DFT results

Within r²SCAN+rVV10, a surface Ru atom (bonded to 9 Ru, and to F of the adsorbate; 1.2 Å below the adsorbate-free surface's top heavy atom; one of 3 alike) beside reacted CF (split into CO (with O from the slab, on Ru) and F (on Ru)) on (0001) face of ruthenium with 25% of its hcp hollows filled by oxygen in a 2×2 superstructure (adsorbate coverage of 0.99 per nm²) (remark: other products may be lower) is found to have a minimum Ru–Ru bond length of 2.56 Å, a length of the longest ruthenium–ruthenium bond of 2.75 Å and a length of the Ru-F bond to the adsorbed species of 2.28 Å.